formula, symmetry, case, functional, adhesion work on the Au(111) surface (r2SCAN meta-GGA) [J m⁻²], r2SCAN wetting ratio with Au(111), specific interfacial energy in contact with gold (111) using the r2SCAN functional [J m⁻²]
GeMoO₄, "C2/m, no. 12", partner: Au(111), r²SCAN, 0.26, 0.15, 1.56
V2SiO4, Fd-3m, partner: Au(111), r²SCAN, 1.65, 0.96, 1.31
K2NiF4-type dibarium stannate, -, "partner: Au(111), face: (1 0 0)", r²SCAN, 0.49, 0.28, 1.38